Calculated properties

Sc2YAl2N5 (space group R3m), +1.5% biaxial strain in the (0001) plane by LDA (remark: doubtful: the gap is so narrow that the bands may be crossed or inverted) -> computed minimum direct band gap 1.095 eV